With optB88-vdW//r2SCAN+rVV10, we obtain for the reaction Mo(cht)(CO)3 → Mo(cht)(CO)2* + CO (Mo(cht)(CO)3 = tricarbonyl(cycloheptatriene)molybdenum) at a full inhibitor layer of acetic acid (bound by AcOH + OH* → C2H3O2* + H2O; 3.4 per nm²) on amorphous SiO₂ with 4.1 OH/nm² (slab cell with a surface area of 1.45 nm²) (remark: not checked against measurements; a spectator ligand has slipped on or left its metal; a structure isn't fully relaxed; from a constrained structure, not a true saddle; one patch of a glass that a learned potential made; the slab has a lower form) an apparent barrier (transition state vs. separated reactants) of 1.28 eV, an Ea from the adsorbed state of 2.23 eV and a ΔETS = ETS(with inhibitor) − ETS(without inhibitor), best site on each surface of 0.87 eV.